We ran DFT (r2SCAN) on V2RuPt8 (space group C2/m) and found that its formation energy is -0.34 eV atom⁻¹.
We ran DFT (r2SCAN) on CaYAgSe3 (space group C2/m) and found that its formation energy is -1.69 eV atom⁻¹.
We ran r2SCAN+rVV10 on SrGe2As2 (space group P42mc) and found that its formation energy is -0.57 eV atom⁻¹.
We ran DFT (r2SCAN) on SrCu8As4 (space group I4/m) and found that its formation energy is -0.24 eV atom⁻¹.
When Cs2Li2SrF7 (space group C2/m) is calculated with DFT (r2SCAN), the formation energy is -3.04 eV atom⁻¹.
We ran DFT (r2SCAN) on CuMg30ZnO32 (space group P4/mmm) and found that its formation energy is -2.85 eV atom⁻¹.
When Ag2F3 (space group R-3c) is calculated with DFT (r2SCAN), the formation energy is -1.21 eV atom⁻¹.
We ran DFT (r2SCAN) on YTh3P4 (space group Pm-3m) and found that its formation energy is -1.77 eV atom⁻¹.
When Ca2MgGaN (space group P4/mmm) is calculated with DFT (r2SCAN), the formation energy is -0.64 eV atom⁻¹.
When Y4Bi2Sb (space group I-42d) is calculated with r2SCAN+rVV10, the formation energy is -1.04 eV atom⁻¹.
We ran DFT (r2SCAN) on CrNi3 (space group I4/mmm) and found that its formation energy is 0.02 eV atom⁻¹.
When LuOs2 (space group P63/mmc) is calculated with DFT (r2SCAN), the formation energy is -0.41 eV atom⁻¹.
We ran r2SCAN+rVV10 on Fr2LiAcBr6 (space group Fm-3m) and found that its formation energy is -2.09 eV atom⁻¹.
We ran r2SCAN+rVV10 on FrBaPS4 (space group Pnma) and found that its formation energy is -1.44 eV atom⁻¹.
We ran r2SCAN+rVV10 on NaSm2US6 (space group R3) and found that its formation energy is -1.94 eV atom⁻¹.
When Rb2HgHfI6 (space group R-3) is calculated with r2SCAN+rVV10, the formation energy is -1.17 eV atom⁻¹.
We ran r2SCAN+rVV10 on Tl3Ce2YS6 (space group C2/m) and found that its formation energy is -1.69 eV atom⁻¹.
When CsCaTiF6 (space group C2/m) is calculated with r2SCAN+U, the formation energy is -3.75 eV atom⁻¹.
We ran DFT (r2SCAN) on Sr3Zn3In (space group C2/m) and found that its formation energy is -0.30 eV atom⁻¹.
We ran DFT (r2SCAN) on NiSi3P2 (space group P1) and found that its formation energy is -0.24 eV atom⁻¹.
We ran DFT (r2SCAN) on Ta3Sb2S6 (space group P63/mcm) and found that its formation energy is -0.96 eV atom⁻¹.
When ZrNiAl (space group P-62m) is calculated with DFT (r2SCAN), the formation energy is -0.68 eV atom⁻¹.
We ran DFT (r2SCAN) on Ca4Ni4Sn3 (space group Cmcm) and found that its formation energy is -0.46 eV atom⁻¹.
Experimentally, Bi2(SO4)3 (phase not stated) has a formation enthalpy of -2544.3 kJ/mol, or -1.5512 eV/atom (298 K). We ran DFT (r2SCAN) on Bi2(SO4)3 (space group R-3c) and found that its formation energy is -1.43 eV atom⁻¹.
We ran r2SCAN+U+rVV10 on Cd3VCl8 (space group R-3m) and found that its formation energy is -1.42 eV atom⁻¹.
When La3Pd8Zn3 (space group C2/m) is calculated with DFT (r2SCAN), the formation energy is -0.74 eV atom⁻¹.
We ran DFT (r2SCAN) on YSc2In (space group P4/mmm) and found that its formation energy is -0.34 eV atom⁻¹.
We ran DFT (r2SCAN) on InAl2N3 (space group Cmc21) and found that its formation energy is -1.11 eV atom⁻¹.
We ran DFT (r2SCAN) on WNi4Pd (space group F-43m) and found that its formation energy is -0.03 eV atom⁻¹.
We ran DFT (r2SCAN) on FrHg (space group Cmcm) and found that its formation energy is -0.24 eV atom⁻¹.
We ran DFT (r2SCAN) on CaCu6Sn6 (space group Immm) and found that its formation energy is -0.03 eV atom⁻¹.
We ran DFT (r2SCAN) on EuSbO2Cl (space group Cmcm) and found that its formation energy is -2.27 eV atom⁻¹.